DFT results

With r2SCAN meta-GGA, we obtain for the neutral V(Te) defect in Pt2 Te3 [No. 167] (30-atom cell) a density of states within about 0.4 eV of the Fermi energy of 0.478 states/eV per atom.
With DFT (PBEsol), we obtain for H substituting for O in Bi2O2Te [I4/mmm] (10% H) a density of states within about 0.4 eV of the Fermi energy of 0.186 states/eV per atom.